Simulation summary

RuSi4P4 [P1], (101) surface, ending in Si over P, from the bulk band edges / hybrid DFT (HSE06) / electron affinity 3.63 eV
AgCuInGaTe<sub>4</sub>(001) surface [No. 82], terminated by half a plane of Te, with AgGa beneath, from the bulk band edges / r2SCAN+rVV10 / electron affinity 4.05 eV
CuGaTeS(011) surface [No. 24], Cu-terminated, with Te beneath, from the bulk band edges / hybrid DFT (HSE06) / electron affinity 3.97 eV
ScAlN2 [Pmc21], (110) surface, ending in ScAlN2 over ScAlN2, from the bulk band edges / DFT (r2SCAN) / electron affinity 1.13 eV
Ca<sub>2</sub>SeS(10-17) surface [No. 166], terminated by half a plane of Se, with Ca beneath, from the bulk band edges / DFT (r2SCAN) / electron affinity 2.87 eV
LaErS<sub>3</sub>(100) surface [No. 11], S-terminated, with Er (out of ErS), S (out of ErS) and LaS beneath, from the bulk band edges / hybrid DFT (HSE06) (remark: 4f levels left out) / electron affinity 4.34 eV
Y<sub>7</sub>ScO<sub>12</sub>(110) surface [No. 15], Y-terminated, with Y<sub>2</sub>O<sub>3</sub> beneath, from the bulk band edges / hybrid DFT (HSE06) / electron affinity 0.04 eV
ZnAl2Se4 [Fd-3m], (100) surface, ending in half a plane of Zn over 2 Se, from the bulk band edges / hybrid DFT (HSE06) / electron affinity 3.94 eV